Calculated properties

| compound | space group | case | theory | Bader charge of the Ag atom (defect charge -2) [e] |
|---|---|---|---|---|
| Al3 In1 P4 | P-43m, No. 215 | Ag atom occupying an In lattice site (Ag_In), ordered alloy | r²SCAN | 0.11 |